Calculated properties

| Formula | Symmetry | System | measured | Theory | Remark | Result |
|---|---|---|---|---|---|---|
| wurtzite SiGe | P63mc | - | - | MS2 | - | calculated smallest direct gap 0.997 eV |
| MgB2SiN4 | I-42m | - | - | RPA@r²SCAN | - | formation energy -0.86 eV per atom |
| scheelite yttrium niobate | - | - | YNbO4 (M fergusonite (monoclinic), C2/c): highest zone-centre phonon = 832 cm⁻¹ (Raman-active modes only, Raman spectroscopy) | r²SCAN+D3(BJ) | without LO-TO splitting | highest zone-center phonon 804 cm⁻¹ |
| La-Pb-Ga compound La3Pb2Ga | P-3m1 | - | - | PBEsol | - | density 8.464 g/cm³; mean distance to the nearest neighbour 3.349 Å; lattice constant a 5.485 Å; lattice constant c 6.783 Å; mean distance from the Pb site to its 14 nearest neighbours 3.599 Å |
| La2OSe2 | Ibam | - | - | r²SCAN+D3(BJ)-ATM | - | volume 24.2 Å³ per atom |
| Sr2PdAuN (strontium palladium gold nitride) | P4/mmm | lattice parameters set to Sr2PdCuN values | - | HSE12 | - | density of states within about 0.2 eV of the Fermi level 0.142 states/eV per atom |
| V-Mo-Al-Zn compound V6Mo3Al2Zn | Immm | - | - | MACE-MPA-0 (machine-learned potential) | - | transverse speed of sound in a polycrystal 3.010 km/s; elastic Debye temperature 416.8 K |
| Ti4C | I41/amd | - | - | PET-OMat-S (machine-learned potential) | - | formation energy -0.28 eV per atom |
| chalcopyrite zinc germanium arsenide | I-42d | (110)-plane biaxial strain: +3.6% | - | PBEsol | - | energy relative to the unstrained cell 24.55 meV/atom; mean in-plane stress, positive in tension 4.662 GPa |
| PbSi5C4Ge2 | P3m1 | - | - | PBEsol | - | lowest optical phonon at the zone centre (negative if imaginary) 27.06 cm⁻¹ |
| K2SnGeBr6 | R3 | lattice parameters set to Ag2SnGeBr6 values | - | HSE06 | - | calculated smallest direct gap 0.770 eV |
| Ba3SrZn2P2Sb2 | Pm | lattice parameters set to Ba3SrZn2As2Sb2 values | - | HSE12s | - | calculated band gap 1.07 eV |
| MnTaGaC | P-3m1 | - | - | MACE-MPA-0 (machine-learned potential) | - | elastic constant C44 107.5 GPa; Poisson's ratio (Hill average) 0.260; longitudinal speed of sound in a polycrystal 5.357 km/s; transverse speed of sound in a polycrystal 3.053 km/s; elastic Debye temperature 433.4 K |
| K3InBr4 (potassium indium bromide) | I4/mmm | (001)-plane biaxial strain: +3.6%, cell clamped out of plane | - | r2SCAN | - | lowest optical phonon at the zone centre (negative if imaginary) -37.09 cm⁻¹; mean electronic relative permittivity 3.014; long-wavelength refractive index (mean over directions) 1.736 |
| K4SiGeP4 | I222 | - | - | LDA | - | volume 26.0 Å³ per atom |
| ilmenite-type CoMnO3 | - | - | - | optPBE-vdW | - | calculated band gap 0.00 eV |